Pb2HfO4 (I4/mmm)
functional: HSE06
calculated least direct gap: 3.09 eV

Sr3Th2Sn2As6 (R-3m)
functional: HSE06
calculated least direct gap: 0.65 eV

Hg3SeS2 (Cc)
functional: HSE06
calculated least direct gap: 0.17 eV

LiGdSiO4 (P4122)
functional: HSE06
calculated least direct gap: 5.03 eV

ZnC2O4 (P21/c)
functional: r²SCAN
calculated least direct gap: 3.73 eV

FeTi3O7 (P-1)
functional: HSE06
calculated least direct gap: 1.70 eV

BiFeCl4 (P4/nnc)
functional: HSE06
calculated least direct gap: 3.21 eV
calculated band gap with spin-orbit coupling: 2.96 eV

Si39C41 (I-4m2)
functional: HSE06
calculated least direct gap: 1.17 eV

Rb4LiSc2CuP4 (P-42m)
functional: HSE06
calculated least direct gap: 2.30 eV
calculated band gap with spin-orbit coupling: 2.06 eV

KLi2AgP2O7 (C2/c)
functional: HSE06
calculated least direct gap: 5.20 eV

Al2GeO5 (C2/c)
functional: HSE06
calculated least direct gap: 6.20 eV
calculated band gap with spin-orbit coupling: 6.18 eV

Na3Zn4InF12 (R3)
functional: HSE06
calculated least direct gap: 4.98 eV
calculated band gap with spin-orbit coupling: 4.73 eV

Li2Mg2Hf3N6 (R-3m)
functional: HSE06
calculated least direct gap: 3.23 eV
calculated band gap with spin-orbit coupling: 2.29 eV

Cu4Mg4NiO9 (C2/m)
functional: HSE06
calculated least direct gap: 3.29 eV
density: 5.30 g/cm³
energy above competing phases: 32 meV/atom

LiGdHg7Cd7Te8Se8 (P1)
functional: HSE06
calculated least direct gap: 0.84 eV

calcium peroxide (CaO2) (C2/c)
functional: HSE06
calculated least direct gap: 5.32 eV

neodymium iodate (Nd(IO3)3) (P21/c)
functional: HSE06
remark: 4f levels left out
calculated least direct gap: 4.91 eV
calculated band gap with spin-orbit coupling: 4.81 eV

AgBeGaTe3 (Cm)
functional: HSE06
calculated least direct gap: 1.37 eV
calculated band gap with spin-orbit coupling: 1.10 eV

PbSi3C4 (P-43m)
functional: HSE06
calculated least direct gap: 2.93 eV

Ac2O3 (R-3c)
functional: HSE06
calculated least direct gap: 4.61 eV
calculated band gap with spin-orbit coupling: 4.16 eV
density: 8.54 g/cm³
energy above competing phases: 51 meV/atom
measured: Ac2O3 (hexagonal, P-3m1): density 9.19 g/cm³ (293 K)

La2Mo6S9 (P-1)
functional: HSE06
calculated least direct gap: 1.82 eV
calculated band gap with spin-orbit coupling: 1.74 eV

Y2RhIrW2O12 (Pc)
functional: HSE06
calculated least direct gap: 2.18 eV

InGa4As5 (P21)
functional: HSE06
calculated least direct gap: 1.20 eV
calculated band gap with spin-orbit coupling: 1.08 eV
measured: Ga0.8In0.2As (alloy, F-43m): band gap 1.13 eV (film, 300 K, direct; epitaxial single crystal on (100) GaAs, n = 1e17-1e18 cm-3, electroreflectance), band gap 1.13 eV (film, 300 K, direct, epitaxial single crystal on (100) GaAs, n = 1e17 to 1e18 cm-3, electroreflectance)

TaMoO4 (Cmmm)
functional: r²SCAN
calculated least direct gap: 0.31 eV